Calculated properties

Formula & Symmetry & Case & Theory & Result \\
\hline
tetragonal silica & I4$_1$/amd, #141 & biaxially strained by +4.5% in the (100) plane & non-SCC DFTB (tight binding) & energy relative to the unstrained cell 53.07 meV/atom; mean in-plane stress, positive in tension 21.11 GPa \\
monoclinic GeO$_8$Ti$_2$Zr & P2, #3 & uniaxial strain ∥ [010]: -1.5% & rigid-ion Morse (force field) & energy relative to the unstrained cell 1.957 meV/atom; uniaxial stress, positive in tension -3.540 GPa \\